Computed values

wurtzite AlN, N interstitial paired with a B-on-Al substitution (Nᵢ–B(Al)), charge state -1 | r2SCAN (remark: such values missed their lab check, which had only other elements) | initial-state ΔBE(Al 2p) vs. defect-free crystal (single atom at r = 2.3 Å from defect center): -0.45 eV | initial-state Al 2p core-level binding-energy shift relative to the perfect crystal, averaged over 2 atoms 2.7 Å from the defect center: -0.59 eV | initial-state Al 2p core-level binding-energy shift relative to the perfect crystal, averaged over 2 atoms 3.1 Å from the defect center: -0.69 eV | initial-state ΔBE(Al 2p) vs. defect-free crystal (single atom at r = 3.2 Å from defect center): -0.72 eV | initial-state Al 2p core-level binding-energy shift relative to the perfect crystal, averaged over 2 atoms 3.6 Å from the defect center: -0.45 eV